Calculated properties

[r2SCAN meta-GGA] ZrVNi4 (F-43m), (331) surface: specific surface energy = 2.47 J m⁻²
[r2SCAN meta-GGA] Cd₂MgCaTe₄ (I4̄), H interstitial: E_b of one added H atom = -1.73 eV, volume occupied by a single inserted H atom = 1.9 Å³, net cell magnetic moment change ΔM for one added H atom = 1 μ_B
[r2SCAN meta-GGA] Ta₄GaTe₈ (R3m): theoretical E_gap = 0.24 eV
[r²SCAN+U] MnCdBa₂O₄ (P3₁21): theoretical smallest direct band-gap energy E_g,dir = 1.46 eV
[r²SCAN+rVV10] yttrium monoxide (R3̄m): rigidity modulus = 53 GPa, Young's modulus E = 137 GPa
[HSE06 hybrid DFT] perovskite RhScO₃: theoretical smallest direct band-gap energy E_g,dir = 2.88 eV, theoretical electronic band gap E_g with SOC included = 2.87 eV
[r2SCAN meta-GGA] lithium indium oxide (R3̄m): ρ = 5.86 g/cm³, E_hull (compound itself excluded from the hull) = 18 meV per atom, cohesive energy of the solid = 4.35 eV per atom
[r²SCAN+U] WSi₂O₆ (Pbcn): ΔE_f = -2.67 eV per atom
[r²SCAN+rVV10] lead hexafluorosilicate (R3̄m): ρ = 6.13 g/cm³, E_hull (compound itself excluded from the hull) = -75 meV per atom, cohesive energy of the solid = 4.86 eV per atom
[r2SCAN meta-GGA] Ni₃Mg₂P (R3̄m): ΔE_f = -0.48 eV per atom
[HSE06 hybrid DFT] HgY₃Na₃O₇ (R3): magnetic moment = 0.00 Bohr magnetons per atom
[r²SCAN+rVV10] Pd₂SbTe₆ (R3̄): E_exf per unit area = 33.6 meV/Å^2, exfoliation energy excluding the vdW contribution = 15.3 meV/Å^2
[HSE06 hybrid DFT] MgAu2SnO4 (P2/m): ΔE_f = -1.31 eV per atom
[r2SCAN meta-GGA] Zr₄O₆(OH)₄·H₂O (C2/c): cell volume per atom = 9.7 A^3/atom
[r2SCAN meta-GGA] Zr5Ge3Te (Aea2): cell volume per atom = 20.5 A^3/atom
[r2SCAN meta-GGA] Zn₄Mg₅O₉ (C2/m): ionisation energy of a hydrogen-like donor = 25.26 meV, hydrogenic donor radius = 19.3 Å, ε_static (point-charge screening) = 14.7